When SrCuIrO5 (C2/c) is calculated with r²SCAN+U, the electrons per atom (filled shells, Cu 3d) is 9.2, the band centre from the Fermi level (filled shells, Cu 3d) is -4.05 eV, the electrons per atom (filled shells, Ir 5d) is 6.1, the band centre from the Fermi level (filled shells, Ir 5d) is -5.26 eV, the electrons per atom (filled shells, O 2p) is 5.0 and the band centre from the Fermi level (filled shells, O 2p) is -3.49 eV.